Compound & Symmetry & System & Method & Remark & Result \\
\hline
cubic cadmium telluride & - & substitutional Pd impurity at the Cd site (Pd$_{\mathrm{Cd}}$) & r2SCAN+rVV10 with HSE06 band edges & spin-orbit coupling matters here, and is left out; less sure for a partly filled d or f shell & donor level (+1/0) above E$_{v}$ 0.31 eV; donor level (+1/0) below E$_{c}$ 1.27 eV; acceptor level (0/-1) above E$_{v}$ 0.88 eV; acceptor level (0/-1) below E$_{c}$ 0.69 eV \\
Ni (nickel) & Fm-3m & freestanding 2.2 nm (111) film, 11 atomic layers & RPBE on rescaled PBEsol geometries & - & max. site magnetic moment 0.71 μ_B; lowest site magnetic moment (largest moment taken as positive) 0.66 μ_B; Σμ_i over all atoms in the 11-atom cell 7.47 μ_B \\